Simulation summary

DLPNO-CCSD(T)/CBS//B3LYP-D4 plus ωB97M-V/SMD solvation predicts that OH⁻-induced Si–Si cleavage of SiF3-SiH2OH in water (cluster model for Si) (microsolvated by 3 extra waters, 1 mol/L etchant, associative route) (remark: this method missed its lab check; the change with temperature is unreliable) has a common logarithm of the transition-state theory (TST) rate per bond per second in 1 molar etchant at 80 °C of -3.5. one-shot HSE06 on r²SCAN+rVV10 orbitals and geometries predicts that free-standing Al2O3(001) (θ parent phase, C2/m, thickness of 4 cation layers) (Miller indices referred to a 11.8 × 2.9 × 5.6 Å cell, clean surface) (remark: not checked against measurements; it may have no barrier to the lower form; only metastable; the k-mesh can miss a band edge) has an ionisation energy I measured to the upper of the slab's two vacuum levels of 9.49 eV, an ionization energy of the surface with the lower vacuum level of 7.11 eV, an electron affinity of the surface with the higher vacuum level of 5.51 eV, an electron affinity relative to the lower of the film's two vacuum levels of 3.13 eV and a calculated band gap E_g (counting any surface states) of 3.98 eV. (RPA+rSE)@PBEsol//r²SCAN+rVV10 gives the reaction HF(g) → HF(surface, split or whole) on structurally rearranged, initially clean (001) face of monoclinic ZrO2 that has adsorbed 5.6 HF molecules per square nanometer (1.07 nm² surface cell) (remark: not checked against measurements; a rebuilt layer, which a real surface needn't reach; rSE may overbind here) a mean differential reaction energy over the range from zero to this coverage of -2.16 eV. rev-vdW-DF2 gives H substituting for one Rh atom 2.2 Å beneath the stepped Rh(211) surface (vacancy formation included, H at the side of the vacancy) (remark: this method missed its lab check on pure metals) a ΔE_sub for H replacing Rh, gas-phase ½ H2 and solid Rh references of 1.00 eV and a segregation energy relative to the equivalent site 4.5 Å below the surface (negative if this site is favored) of -0.84 eV. LAK on r²SCAN geometries predicts that cubic SrTiO3 (Pm-3m) with Ta at 12.5% of the Ti positions and a dopant density of 2.1 × 10²¹ /cm³ (neutral dopants in a periodic supercell, undoped r2SCAN lattice parameters, without SOC) (remark: not checked against measurements; forms that distort the whole host were lower) has a host-core-aligned shift of the valence band maximum (VBM) with doping of -0.183 eV, a Bloch character retained by the valence band edge of 99 %, a tantalum character of the valence band edge of 0.0 %, a host-core-aligned shift of the conduction band minimum (CBM) with doping of 0.078 eV, a retained spectral weight at the conduction band minimum (CBM) of 98 % and a Ta contribution to the conduction band minimum of 8.9 %. RPBE//rev-vdW-DF2 gives Ir(acac)3 adsorbed on Ir(211) precovered with 5.5 CO per nm² (1.82 nm² cell, acac: acetylacetonate) (remark: the same calculation in rev-vdW-DF2 missed its lab check on clean surfaces) an adsorbate binding energy (negative = attractive) of 2.07 eV and an adsorption energy penalty vs. the clean surface (positive = weaker binding) of 2.41 eV. r²SCAN+rVV10 gives the Nb adatom on single-layer 1T-SnS2 (surface reaction allowed) (remark: this method missed its lab check; it reacts with the surface, and a lower structure may well be missing) an adatom binding energy E_b, free-atom reference (positive = bound) of 5.77 eV. rev-vdW-DF2 gives the band of the torsion of OH bonded to Sn (one mode per cell) at the reacting site before the step Sn-O-H* + HfCl4 → Sn-O-HfCl3* + HCl (earlier: SnCl4 binds at O-H and loses Cl as HCl, then H2O replaces the grafted group's Cl with OH, releasing HCl (three times)) on low-cristobalite SiO2(101) (single-silanol coverage: 4.9 nm⁻²) (cell area 1.6 nm²) (remark: not checked against measurements; less sure, as it couples to atoms that were held) an absolute IR intensity A per cell (E-field perpendicular to the surface) of 0.1 km/mol. LAK on r²SCAN geometries predicts that an In atom (neighbours O at 2.06 and 2.10 Å; H at 2.04 Å; nearest metal Zn at 3.03 Å; 2.04 Å from the defect) with the most spin in its sphere at an O vacancy holding one H (charge 0; as H on metal; the missing O was bonded to 1 In, 1 Ga and 1 Zn; nearest metals Ga at 1.7 Å, Zn at 1.9 Å, In at 2.5 Å, In at 3.7 Å and In at 3.9 Å) in amorphous InGaZnO_x (In/Ga/Zn molar ratio 2/1/1) (remark: not checked against measurements; a learned potential made the glass; it may ionize in a larger cell; the isotropic part lacks core polarization; this form is never the stable one in HSE06) has an A_iso(¹¹⁵In) of 7671 MHz, a smallest-magnitude principal value of the ¹¹⁵In hyperfine tensor of 7579 MHz, a second-strongest principal hyperfine coupling to the indium-115 nucleus of 7580 MHz and a largest-magnitude principal value of the ¹¹⁵In hyperfine tensor of 7854 MHz. LAK on r²SCAN geometries predicts that an In atom (bonded to 5 O; 3.75 Å from the defect) at interstitial H (charge -1; as H on metal; nearest metals Ga at 1.8 Å, In at 1.9 Å, Zn at 3.0 Å, In at 3.4 Å and In at 3.4 Å) in amorphous InGaZnO_x (In/Ga/Zn molar ratio 3/1/1) (remark: such values missed their lab check, which had only other elements; a learned potential made the glass; usually not the lowest form at this charge) has a nuclear quadrupole interaction constant C_Q(¹¹⁵In) of -216 MHz. a mean-field microkinetic model on rev-vdW-DF2 (worse than guessing on published processes) gives thermally driven ALD of TiSi2 on the silicon-terminated (021) plane of its C49 polymorph (cell edges b > c > a), dosing TiF4 and then SiH3N(CH3)2 (doses: 10 Pa for 2 s then 100 Pa for 10 s, with 5 s purges) (remark: this model missed its lab check; some by-products' volatility is assumed; no growth of TiSi2, with solid C favoured; that may be false, as this functional puts deposition too far uphill) a net Si atom uptake per ALD cycle at 400 °C of 0.089 atoms/nm² and a net Ti atom uptake per ALD cycle at 400 °C of 0.044 atoms/nm². r²SCAN+rVV10 predicts that the reaction 1/2 O2(g) → O(surface) on (100) surface of Si0.5Ge0.5, reconstructed p(2×2) with buckled dimers and initially bare, after adsorbing 13.1 O per square nanometre (1.23 nm² surface cell) (remark: this method missed its lab check on metals; a rebuilt layer, which a real surface needn't reach; one random arrangement of the alloy) has a mean differential reaction energy over the range from zero to this coverage of -4.20 eV and a mean energy change of the reaction on going from 9.8 nm⁻² to this coverage of -4.21 eV. r²SCAN+rVV10//rev-vdW-DF2 gives the sublimation Zn4(C7H14NO2)4(Me)4(s) → Zn4(C7H14NO2)4(Me)4(g) (C7H14NO2 has SMILES CC(C)N(C(=O)[O-])C(C)C) (molecular crystal structure, sp. gr. P41, primitive cell containing 4 f.u.) (remark: the same calculation in rev-vdW-DF2 missed its lab check on differences between like compounds) an E_sub (no ZPE or thermal corrections) of 183.2 kJ mol⁻¹ and a sublimation enthalpy at 298 K from the static energy with a −2RT correction of 178.3 kJ mol⁻¹. transition-state theory on RPBE with r²SCAN+rVV10's prefactor gives a Nb adatom on Ag(100) (remark: the same calculation in r2SCAN+rVV10 missed its lab check on barriers; the prefactor is assumed, and may be tenfold off) an adatom-surface atom exchange rate per path at 25 °C of 3.5e+06 s⁻¹, an adatom-surface atom exchange rate per path at 100 °C of 5.4e+07 s⁻¹, an adatom-surface atom exchange rate per path at 250 °C of 1.2e+09 s⁻¹ and an adatom-surface atom exchange rate per path at 400 °C of 6.8e+09 s⁻¹. r²SCAN+rVV10 gives the reaction Si-C + H2S → Si-SH + H-C of one molecule with one Si-C bond in carbon-bridged OSG (SiCOH) with bridging CH2:O = 1:3 (model Si32C16O48H32) (for one 1.9 Å Si–C bond selected for low product energy, attacked Si coordinated by 1 O and 3 C, leaving C by 2 H and 2 Si, at 108°, 109° and 117° to the breaking bond) (remark: not checked against measurements; the glass is a bond-switching model) a pre-reaction complex (PRC) formation energy from the free gas molecule and the empty glass host of -0.14 eV. G0W0@ωB97X-D3(BJ)//ωB97X-D3(BJ) gives gaseous ZnEt(NEtMe) (name: ethyl(ethylmethylamido)zinc) (remark: not checked against measurements) an electron binding energy of occupied level 14, numbered downward from the highest with degenerate levels taken together of 15.6 eV, an electron binding energy of occupied level 15, numbered downward from the highest with degenerate levels taken together of 16.5 eV, an electron binding energy of occupied level 16, numbered downward from the highest with degenerate levels taken together of 16.5 eV, an electron binding energy of occupied level 17, numbered downward from the highest with degenerate levels taken together of 19.3 eV, an electron binding energy of occupied level 18, numbered downward from the highest with degenerate levels taken together of 19.9 eV and an electron binding energy of occupied level 19, numbered downward from the highest with degenerate levels taken together of 21.2 eV.